DFT results

Zn2SnGeAsSb3 in P1 (at 1.5 GPa) was studied in PBEsol, where its maximum distance from Sb to its first-shell neighbors equals 2.799 angstrom and its volumetric change equals -2.620 %. GeSb₂SeTe₃ in Pm (biaxially strained by -3% in the (001) plane) was studied in rev-vdW-DF2, where its maximum distance from Sb to its first-shell neighbors equals 3.172 angstrom and its perpendicular strain ε⊥ along the (001) normal equals 3.443 %. In₂BiSb in P2₁/m (biaxially strained by +1.5% in the (100) plane) was studied in PBEsol, where its maximum distance from Sb to its first-shell neighbors equals 3.047 angstrom and its perpendicular strain ε⊥ along the (100) normal equals -2.603 %. NaSbO₃ in Cmcm (+2% axial strain in the [010] direction) was studied in r2SCAN, where its maximum distance from Sb to its first-shell neighbors equals 2.002 angstrom and its mean lateral strain ε_lat equals -0.401 %. Sc₅Sb in Cmmm was studied in r2SCAN, where its maximum distance from Sb to its first-shell neighbors equals 3.309 angstrom. Sr₄Pd₈Bi₃Sb in Fmm2 (biaxially strained by +1.5% in the (010) plane) was studied in r2SCAN, where its maximum distance from Sb to its first-shell neighbors equals 2.743 angstrom and its perpendicular strain ε⊥ along the (010) normal equals -1.531 %. In₄BAs₃Sb₂ in Cm (biaxially strained by -1% in the (001) plane) was studied in r2SCAN, where its maximum distance from Sb to its first-shell neighbors equals 2.444 angstrom and its perpendicular strain ε⊥ along the (001) normal equals 0.767 %. Within r2SCAN, Sc₄SbS₂ in Cmcm is found to have a maximum distance from Sb to its first-shell neighbors of 2.969 angstrom. Ni₆Pd₂Sn₃Sb in Pmm2 (-0.5% axial strain in the [001] direction) was studied in r2SCAN, where its maximum distance from Sb to its first-shell neighbors equals 2.920 angstrom and its mean lateral strain ε_lat equals 0.174 %. Within HSE06, B₈P₆SbAs in Amm2 (-3.6% axial strain in the [001] direction) is found to have a maximum distance from Sb to its first-shell neighbors of 2.170 angstrom and a mean lateral strain ε_lat of 0.757 %. Mg₂SbAs₃ in Cmc2₁ was studied in HSE06, where its maximum distance from Sb to its first-shell neighbors equals 2.654 angstrom. Within r2SCAN, Sb₄Ta₂O₁₁ in P-1 (biaxially strained by +3% in the (001) plane) (remark: doubtful: a label or description may not fit the structure that was computed) is found to have a maximum distance from Sb to its first-shell neighbors of 2.791 angstrom. InSb in Pmna (-3% uniaxial strain along [001]) was studied in r2SCAN, where its maximum distance from Sb to its first-shell neighbors equals 3.176 angstrom and its mean lateral strain ε_lat equals 0.870 %. CuAgSbO₃ in Pc (at 5 gigapascals) was studied in HSE06, where its maximum distance from Sb to its first-shell neighbors equals 2.057 angstrom and its volumetric change equals -6.553 %. In₄NSb₃ in I222 (at 2 gigapascals) was studied in PBEsol, where its maximum distance from Sb to its first-shell neighbors equals 3.266 angstrom and its volumetric change equals -3.333 %. SbNS2Cl6 in Immm (at 4 GPa) was studied in HSE06+D3, where its maximum distance from Sb to its first-shell neighbors equals 2.366 angstrom and its volumetric change equals -19.09 %.